First-principles data

amorphous As2Se3, reaction As-As + HF → As-F + H-As of one molecule with one As-As bond, at one 2.51 Å bond picked as typical, with the attacked As bonded to 2 Se and 1 As, and the leaving As to 2 Se and 1 As at angles of 94° and 101° to the bond, with the molecule beside it, before it reacts; r2SCAN+rVV10 (remark: a learned potential made the glass); Bader atomic charge Q of the attacked arsenic centre 0.31 e; atoms-in-molecules (AIM) net charge of the leaving arsenic 0.44 e; net Bader charge on the reacting molecule's F -0.80 e; net Bader charge on the transferring H 0.68 e